DFT results

Task: estimate the r2SCAN+U+rVV10 result for ordered VBr1.5Cl1.5 in P1.
Answer: hole mass (along a) 2.1 m_e, hole mass (at 9° from b) 23 m_e and hole mass (at 9° from the normal to the ab plane) 36 m_e

Q: What does DFT (r2SCAN) give for Li6WN4 in P42/nmc?
A: The hole mass (in the ab plane) is 1.2 m_e and the hole mass (along c) is 8.7 m_e.

Q: What does r2SCAN+rVV10 give for monoclinic CsSnCl3?
A: The hole mass (along a) is 0.42 m_e, the hole mass (along b) is 5.8 m_e and the hole mass (normal to the ab plane) is 8.8 m_e.

Experiment gives CdS (P63mc) a hole mass of 0.7 m_e (wurtzite, in the basal plane, heavy hole) and a hole mass of 0.81 m_e (wurtzite, along c, B valence band).
Task: estimate the r2SCAN+rVV10 result for wurtzite CdS in P63mc.
Answer: hole mass (in the ab plane) 1.1 m_e and hole mass (along c) 1.4 m_e

Q: What does r2SCAN+rVV10 give for TlInF2 in P4mm?
A: The hole mass (in the ab plane) is 1.2 m_e and the hole mass (along c) is 0.30 m_e.

Q: What does r2SCAN+rVV10 give for Cs2ThSnTe4 in P2/m?
A: The hole mass (at 4° from a) is 0.29 m_e, the hole mass (along b) is 1.1 m_e and the hole mass (at 4° from the normal to the ab plane) is 2.4 m_e.

Q: What does r2SCAN+rVV10 give for C8H10Br2N6O2Zn in P-1?
A: The hole mass (at 12° from [1−10]) is 5.6 m_e and the hole mass (at 7° from [110]) is 10 m_e.

Task: estimate the DFT (r2SCAN) result for Bi2MgO4 in P42/mbc.
Answer: hole mass (in the ab plane) 1.7 m_e and hole mass (along c) 4.5 m_e